* Al(CH3)Br2 adsorbed on Al-terminated γ-TiAl(110): rev-vdW-DF2 (remark: this method missed its lab check on binding energies; some starts fell apart, so it may be short-lived) ΔG of adsorption at 200 °C and a pressure of 10 Pa, harmonic adsorbate model -0.46 eV, ΔG of adsorption at 300 °C and a pressure of 10 Pa, harmonic adsorbate model -0.19 eV, ΔG of adsorption at 400 °C and a pressure of 10 Pa, harmonic adsorbate model 0.07 eV
* MoOI<sub>3</sub> on Si-terminated Mo<sub>3</sub>Si(110): r²SCAN+rVV10//rev-vdW-DF2 (remark: the same calculation in rev-vdW-DF2 missed its lab check on binding energies) ΔG of adsorption at 200 °C and a pressure of 10 Pa, harmonic adsorbate model -2.71 eV, ΔG of adsorption at 300 °C and a pressure of 10 Pa, harmonic adsorbate model -2.39 eV, ΔG of adsorption at 400 °C and a pressure of 10 Pa, harmonic adsorbate model -2.07 eV
* MoO<sub>2</sub>* on the Mo/N-terminated β-Mo<sub>2</sub>N(001) surface: optB88-vdW//rev-vdW-DF2 (remark: the same calculation in rev-vdW-DF2 missed its lab check on binding energies) ΔG of adsorption at 200 °C and a pressure of 10 Pa, harmonic adsorbate model -4.79 eV, ΔG of adsorption at 300 °C and a pressure of 10 Pa, harmonic adsorbate model -4.49 eV, ΔG of adsorption at 400 °C and a pressure of 10 Pa, harmonic adsorbate model -4.20 eV
* Al(N(CH<sub>3</sub>)<sub>2</sub>)Cl<sub>2</sub> adsorbed on Al/Ir-terminated IrAl(110): RPBE//rev-vdW-DF2 (remark: the same calculation in rev-vdW-DF2 missed its lab check on binding energies) ΔG of adsorption at 200 °C and a pressure of 10 Pa, harmonic adsorbate model 0.26 eV, ΔG of adsorption at 300 °C and a pressure of 10 Pa, harmonic adsorbate model 0.55 eV, ΔG of adsorption at 400 °C and a pressure of 10 Pa, harmonic adsorbate model 0.83 eV
* SiH<sub>3</sub>Cl(ads) on CoSi<sub>2</sub>(110) with Co/Si termination: rev-vdW-DF2 (remark: this method missed its lab check on binding energies; some starts fell apart, so it may be short-lived) ΔG of adsorption at 200 °C and a pressure of 10 Pa, harmonic adsorbate model 0.69 eV, ΔG of adsorption at 300 °C and a pressure of 10 Pa, harmonic adsorbate model 0.90 eV, ΔG of adsorption at 400 °C and a pressure of 10 Pa, harmonic adsorbate model 1.12 eV
* O<sub>2</sub>(ads) on Al<sub>3</sub>Sc(111) with Al/Sc termination: rev-vdW-DF2 (remark: this method missed its lab check on binding energies; some starts fell apart, so it may be short-lived) ΔG of adsorption at 200 °C and a pressure of 10 Pa, harmonic adsorbate model -2.51 eV, ΔG of adsorption at 300 °C and a pressure of 10 Pa, harmonic adsorbate model -2.27 eV, ΔG of adsorption at 400 °C and a pressure of 10 Pa, harmonic adsorbate model -2.03 eV
* cyclic C(CCH)CHCHCHCHCH adsorbed on the Mo(110) surface: RPBE//rev-vdW-DF2 (remark: the same calculation in rev-vdW-DF2 missed its lab check on binding energies) ΔG of adsorption at 200 °C and a pressure of 10 Pa, harmonic adsorbate model -2.10 eV, ΔG of adsorption at 300 °C and a pressure of 10 Pa, harmonic adsorbate model -1.78 eV, ΔG of adsorption at 400 °C and a pressure of 10 Pa, harmonic adsorbate model -1.47 eV
* AlBr<sub>2</sub>I on Al-terminated Al<sub>3</sub>Ta(110): optB88-vdW//rev-vdW-DF2 (remark: the same calculation in rev-vdW-DF2 missed its lab check on binding energies) ΔG of adsorption at 200 °C and a pressure of 10 Pa, harmonic adsorbate model -1.11 eV, ΔG of adsorption at 300 °C and a pressure of 10 Pa, harmonic adsorbate model -0.84 eV, ΔG of adsorption at 400 °C and a pressure of 10 Pa, harmonic adsorbate model -0.57 eV
* SiH2Br2 adsorbed on Si/Ti-terminated C54-TiSi2(131) (axes a < b < c): r²SCAN+rVV10//rev-vdW-DF2 (remark: the same calculation in rev-vdW-DF2 missed its lab check on binding energies; an adsorbate has partly split; some starts fell apart, so it may be short-lived) ΔG of adsorption at 200 °C and a pressure of 10 Pa, harmonic adsorbate model -0.68 eV, ΔG of adsorption at 300 °C and a pressure of 10 Pa, harmonic adsorbate model -0.42 eV, ΔG of adsorption at 400 °C and a pressure of 10 Pa, harmonic adsorbate model -0.17 eV
* CH<sub>3</sub>I on Si-terminated TaSi<sub>2</sub>(10-12): rev-vdW-DF2 (remark: this method missed its lab check on binding energies) ΔG of adsorption at 200 °C and a pressure of 10 Pa, harmonic adsorbate model 0.53 eV, ΔG of adsorption at 300 °C and a pressure of 10 Pa, harmonic adsorbate model 0.75 eV, ΔG of adsorption at 400 °C and a pressure of 10 Pa, harmonic adsorbate model 0.97 eV
* MoO<sub>2</sub>Br<sub>2</sub> surface species on an MoSi<sub>2</sub>(112) slab (tetragonal, Si-terminated): RPBE//rev-vdW-DF2 (remark: the same calculation in rev-vdW-DF2 missed its lab check on binding energies; some starts fell apart, so it may be short-lived) ΔG of adsorption at 200 °C and a pressure of 10 Pa, harmonic adsorbate model 0.00 eV, ΔG of adsorption at 300 °C and a pressure of 10 Pa, harmonic adsorbate model 0.29 eV, ΔG of adsorption at 400 °C and a pressure of 10 Pa, harmonic adsorbate model 0.57 eV
* CH<sub>2</sub>CNH on Al-terminated RuAl(100): r²SCAN+rVV10//rev-vdW-DF2 (remark: the same calculation in rev-vdW-DF2 missed its lab check on binding energies) ΔG of adsorption at 200 °C and a pressure of 10 Pa, harmonic adsorbate model -1.01 eV, ΔG of adsorption at 300 °C and a pressure of 10 Pa, harmonic adsorbate model -0.72 eV, ΔG of adsorption at 400 °C and a pressure of 10 Pa, harmonic adsorbate model -0.44 eV